Calculated properties

When Li2RuF6 (P42/mnm, No. 136) is calculated with r2SCAN meta-GGA, the electric field gradient (EFG) Vzz at lithium nuclei is -0.067 ×10²¹ V/m², the ηQ(Li) is 0.15, the size of the Li NMR quadrupolar coupling CQ is 0.064 MHz, the highest ν_NQR(Li) is 0.032 MHz, the electric field gradient (EFG) Vzz at ruthenium nuclei is 22.5 ×10²¹ V/m² and the ηQ(Ru) is 0.13.
When Sn4Bi (R-3m, No. 166) is calculated with r2SCAN+rVV10, the DOS at the Fermi level is 0.54 per eV per atom.
We ran HSE06 hybrid DFT on Mn3FeO8 (R-3m, No. 166) and found that its maximum absolute local magnetic moment on Mn (atomic-sphere integration) is 2.69 μ_B and its maximum absolute local magnetic moment on Fe (atomic-sphere integration) is 1.95 μ_B.
We ran r2SCAN meta-GGA on AgIn3Sn2 (Cmmm, No. 65) and found that its electric field gradient (EFG) Vzz at silver nuclei is -3.51 ×10²¹ V/m², its ηQ(Ag) is 0.66, its electric field gradient (EFG) Vzz at tin nuclei is -5.43 ×10²¹ V/m² and its ηQ(Sn) is 0.08.
We ran r2SCAN meta-GGA on TiRh4Al5 (P4/mmm, No. 123) and found that its mean Bader charge on titanium atoms is 0.72 e, its mean Bader charge on rhodium atoms is -2.18 e and its mean Bader charge on aluminum atoms is 1.60 e.
When CaLaNi4Ge4 (P4/mmm, No. 123) is calculated with r2SCAN meta-GGA, the elastic constant C11 is 188 GPa, the elastic constant C12 is 57.5 GPa, the elastic constant C13 is 76.7 GPa, the elastic constant C33 is 143 GPa, the elastic constant C44 is 40.4 GPa and the elastic constant C66 is 35.0 GPa.
When La2Ir3PtSb4 (P-4m2, No. 115) is calculated with r2SCAN meta-GGA, the bandgap calculated with spin–orbit coupling (SOC) is 0.00 eV.
We ran r2SCAN shifted to the HSE06 gap on strontium tin oxide (P21/c, No. 14) and found that its 589 nm refractive index for polarization 19° off the c-axis is 1.90, its index of refraction along b at a wavelength of 589 nm is 1.94 and its refractive index at 589 nm in a direction 42° from the a axis is 1.94.
When AuSn4Te2Se (P2/m, No. 10) is calculated with r2SCAN+rVV10, the number of electrons in occupied 5s states per Te atom is 1.8, the DOS-weighted average of E − EF over occupied Te 5s states is -11.66 eV, the number of electrons in occupied 5p states per Te atom is 4.2, the DOS-weighted average of E − EF over occupied Te 5p states is -3.24 eV, the number of electrons in occupied 4p states per Se atom is 4.4 and the DOS-weighted average of E − EF over occupied Se 4p states is -3.85 eV.
When Fe2Co3Ge (P-3m1) is calculated with r2SCAN meta-GGA (remark: metallic, and in good metals electrons carry most of the heat), the Pugh's ductility index (B/G) is 1.85, the longitudinal speed of sound is 6.30 km s⁻¹, the vt is 3.53 km s⁻¹, the average sound velocity is 3.93 km s⁻¹, the T_Debye is 517 K and the glass limit of κ_lat is 1.5 W/(m K).
When Na2UGeTe4 (P2/m, No. 10) is calculated with r2SCAN+rVV10, the electron effective mass along b is 2.4 m_0, the electron effective mass at 3° from [10−1] is 7.8 m_0 and the electron effective mass at 4° from [101] is 14 m_0.
We ran r2SCAN+rVV10 on Rb2PbP2S6 (R-3m, No. 166) and found that its closest P–S contact distance is 2.02 Å, its closest Pb–S contact distance is 2.90 Å and its closest Rb–S contact distance is 3.52 Å.
We ran r2SCAN meta-GGA on ZrCr6P4 (P-6m2, No. 187) and found that its G is 107 GPa, its modulus of elasticity in tension is 252 GPa, its lateral contraction ratio ν is 0.18, its ρ is 5.95 g/cc, its K is 131 GPa and its AU is 0.14.
When Hf3Re2Zn (P4/mmm, No. 123) is calculated with r2SCAN meta-GGA, the reflectivity (450 nm) is 51 %, the reflectivity (550 nm) is 44 %, the reflectivity (633 nm) is 38 % and the reflectivity (650 nm) is 38 %.
We ran r2SCAN shifted to the HSE06 gap+SOC on Sr6Bi2SbP (P21/c) and found that its calculated absorption onset energy minus bandgap is 0.28 eV, its energy at which direct absorption first reaches 10 per micrometre is 1.70 eV, its α_direct at λ = 589 nm is 27 per μm and its photovoltaic efficiency limit of a 0.5 μm film from direct optical transitions is 23.4 %.
We ran r2SCAN meta-GGA on Ca2Ir2In3Ge (Cm, No. 8) and found that its reflectivity (450 nm) is 46 %, its reflectivity (550 nm) is 48 %, its reflectivity (633 nm) is 54 % and its reflectivity (650 nm) is 55 %.